lithium chromium titanium oxide LiCrTiO4 in #74 by r2SCAN+U → magnetization M 0.00 μ_B/atom
indium tungsten oxide In6WO12 in #148 by the study of doping limits (r2SCAN, against HSE06's band edges) → upper limit of the Fermi level under n-type doping, measured down from the CBM 0.02 eV, p-type Fermi level limit above Ev 2.09 eV
PbZn16Si7O40 in #8 by HSE06 hybrid DFT → calculated fundamental gap including spin–orbit effects 3.15 eV
spinel ZnGa2O4 in Fd-3m, (100) surface by r2SCAN meta-GGA → energy of adsorption of H2O at a metal or metalloid ion site -1.41 eV, energy of adsorption of NH3 at a metal or metalloid ion site -1.48 eV, H2O adsorption energy minus NH3 adsorption energy on a metal/metalloid cation 0.07 eV
Hf2GeN in P63/mmc, (10-11) surface by DFT (PBEsol) → γ_surf 1.72 J/m2
Ag2BeSiS4 in #82 by HSE06 hybrid DFT → calculated minimum vertical gap between the valence and conduction bands 3.52 eV
GeSiO4 in #82 by r2SCAN, with faces that a learned potential relaxed and DFT didn't → E_form of a 5 nm particle from MLFF-relaxed slabs not re-relaxed in DFT -2.138 eV per atom
Al15Ge16O45(BO3) in #143 by r2SCAN meta-GGA → G 73 GPa, elastic modulus 187 GPa
Fe-Ni compound Fe5Ni3 in #65, (221) slab by RPBE → DFT-RPBE adsorption energy E_ads of O -0.625 eV
Al2GeTe in #122 by the study of doping limits (r2SCAN, against HSE06's band edges) → upper limit of the Fermi level under n-type doping, measured down from the CBM 0.28 eV, p-type Fermi level limit above Ev 0.21 eV, doping limit (lesser of n-type and p-type) 0.21 eV
zirconium platinum nitride Zr4Pt2N in #227 by r2SCAN meta-GGA → surface energy γ of the lowest-energy face in its most stable termination 1.77 J/m2, electron work function for the energetically most favorable surface orientation and termination 2.97 eV
lithium tin telluride LiSnTe2 in #166, (0001) slab by r2SCAN+rVV10 → γ_surf 0.43 J/m2
strontium cerium oxide Sr2CeO4 in #55 by r2SCAN meta-GGA → volume 16.3 Å3/atom
hcp Hf (20-23) in #194 by r2SCAN+rVV10 → γ_surf 2.29 J/m2
Ni-Al compound Ni4Al in #123, (100) slab by r2SCAN meta-GGA → γ_surf 2.48 J/m2
hafnium zirconium nitride HfZr5N5 in #12, Cl_i by r2SCAN meta-GGA (remark: with one N atom pushed out of its site, with the framework broken) → Cl binding energy (one added atom) -0.28 eV
Ce-Ni-Ru compound Ce2NiRu in #14, (010) slab, spin-unpolarized by r2SCAN meta-GGA → γ_surf 0.99 J/m2
indium aluminum nitride InAl2N3 in #36 by HSE06+D3 → volume 11.5 Å3/atom
scandium indium sulfide Sc3InS in #62, (201) slab by RPBE → DFT-RPBE adsorption energy E_ads of H -0.87 eV
NbSeS in #164 by r2SCAN+rVV10 → density ρ 5.38 g/cc, decomposition energy ΔEd (compound minus competing phases) 11 meV/atom, cohesion energy 5.30 eV per atom, DOS at the Fermi level 0.39 per eV per atom
strontium hafnium vanadium nitride Sr8Hf7VN16 in #12, (31-1) slab by r2SCAN meta-GGA → γ_surf 1.17 J/m2
Ni-Zn compound NiZn3 in #139 by r2SCAN meta-GGA → volume 12.6 Å3/atom
In5As3Se3 in Pmm2 by r2SCAN meta-GGA → G 17 GPa, elastic modulus 44 GPa
bismuth vanadium oxide Bi3VO7 in #2 by G0W0 with spin-orbit coupling → calculated band gap Eg 4.22 eV